First-principles data

Calculations on an interstitial O2 molecule in amorphous In2O3 (at a site beside a void where it rests at charge 0 as a triplet O2 molecule, with O bonded to no metal, and O bonded to no metal) with DFT-r2SCAN (remark: a learned potential made the glass; not checked against measurements, and a related check on crystals missed; one site in one model; in a larger cell the conduction band may take its electrons) yield a correlation energy U of 0.49 eV.